DFT results

When Bi substituting for Sn in MgSnF6 (R-3) (1 in 4) is calculated with r²SCAN, the substitution energy is 3.36 eV.
When the (10-10) surface of La6In2Sb (P-62m) (7.5 Å film) is calculated with HSE, the D(E) averaged from about 0.2 eV below to about 0.2 eV above E_F is 1.298 states/eV per atom.
When cubic Ru4Cu3O12 (Im-3) is calculated with TM (remark: doubtful: it includes the strain energy of another functional's geometry), the heat of formation is -0.88 eV atom⁻¹.
We ran PET-MAD-S 1.6 (machine-learned potential) on a neutral mercury vacancy (site 2 of 3) in trigonal CdHgSe2 (P3m1) (36-atom cell, from the pure elements) and found that its formation energy is 2.31 eV.
We ran HISS on the hexagonal Ca2Mg3Ag(10-10) surface (P63/mmc) (15.8 Å film) and found that its workfunction is 3.16 eV.
We ran r²SCAN+D4 on a neutral Zn interstitial in Zn7SSe6 (Imm2) (28-atom cell) and found that its computed largest energy gap near the Fermi level is 1.190 eV and its computed energy separation between the highest filled and lowest empty states is 0.694 eV.
When trigonal ScNi2P2 (P-3m1) is calculated with optPBE-vdW, the D(E) averaged from about 0.4 eV below to about 0.4 eV above E_F is 0.718 states/eV per atom.
When the orthorhombic Hf3NiGe2(100) surface (Pnma) (5.3 Å film) is calculated with vdW-DF3-opt2 (remark: doubtful: it includes the strain energy of another functional's geometry), the γ_surf is 2.09 J m⁻².
When a neutral calcium-on-strontium antisite in cubic Sr3CaO4 (Pm-3m) (32-atom cell, from the pure elements) is calculated with r²SCAN+rVV10, the formation energy is -0.38 eV.
When Y substituting for Sc in wolframite-type ScTaO4 (P2/c) (1 in 4) is calculated with MS1 (remark: doubtful: it includes the strain energy of another functional's geometry), the substitution energy is -0.19 eV.
We ran r²SCAN on a neutral rhodium vacancy (site 1 of 3) in tetragonal La2Rh4CuSn3 (P-4m2) (30-atom cell) and found that its mean radial displacement of the defect's first coordination shell (positive outward) is -0.250 Å and its maximum displacement of a host atom from its unrelaxed position is 0.307 Å.
We ran PET-OMat-S (machine-learned potential) on the tetragonal Sc4Ni5Zn(110) surface (P4/mmm) (6.6 Å film) and found that its γ_surf is 1.26 J m⁻².